monoclinic InHf5N4 in C2/m | BEEF-vdW | mean atomic volume: 14.4 Å³ per atom